| formula | space group | functional | result |
|---|---|---|---|
| Gd(SeO4)Cl | C2/m | r²SCAN | magnetisation 0.71 T |
| tetragonal Rb2Mg2BiSb | P4mm, tetragonal | r2SCAN+rVV10 shifted to the HSE06 gap | calculated onset above band gap 0.13 eV; onset of direct absorption at 10 per μm 2.47 eV; direct absorption at 589 nm 4.8 per μm; efficiency of an ideal solar cell 0.5 μm thick by direct absorption 27.5 % |
| Ti4GeAsN2 | P-6m2 | r²SCAN | volume 12.8 Å³ per atom |
| trigonal Ca4Pd2Au3 | P-3m1, trigonal | r²SCAN | colour CIELAB (L*) 83; colour CIELAB (a*) 0.00; colour CIELAB (b*) 14; colour CIELAB (C*) 14 |
| BaCoNbO5 | C2/c | r2SCAN+U | mean Bader charge (Ba) 1.62 e; mean Bader charge (Co) 1.65 e; mean Bader charge (Nb) 2.89 e; mean Bader charge (O) -1.23 e |
| orthorhombic CsTaMoO6 | Imma, orthorhombic | r²SCAN | r2SCAN gap without the coupling 2.56 eV |
| Ruddlesden–Popper Sr2LaMn2O7 | - | r2SCAN+U | mean Bader basin volume (Sr) 16.2 Å³; mean Bader basin volume (La) 17.0 Å³; mean Bader basin volume (Mn) 6.8 Å³; mean Bader basin volume (O) 12.5 Å³ |
| monoclinic C2H8N4O3 | P21/c, monoclinic | r2SCAN+rVV10 | electrons per atom (filled shells, C 2p) 1.7; band centre from the valence band top (filled shells, C 2p) -5.90 eV; electrons per atom (filled shells, H 1s) 0.5; band centre from the valence band top (filled shells, H 1s) -7.35 eV; electrons per atom (filled shells, O 2p) 4.9; band centre from the valence band top (filled shells, O 2p) -2.93 eV |